At the DFT-LDA level, VCo<sub>3</sub>Al<sub>2</sub> (P4/mmm, #123) shows a magnetic moment per atom of 0.21 Bohr magnetons per atom.

At the vdW-DF-C09 level, sodium nickel oxide (NaNiO<sub>2</sub>) (P2<sub>1</sub>/c, #14) (+3% shear strain between [100] and [010]) shows a calculated E<sub>g</sub> of 0.00 eV.

At the r2SCAN meta-GGA level, BaPdHgIn (R3m, #160) (remark: without LO-TO splitting) shows an ω<sub>max</sub>(Γ) of 137 1/cm.

At the DFT (PBEsol) level, NbMo<sub>5</sub> (Cmmm, #65) shows a bulk modulus B of 263 GPa.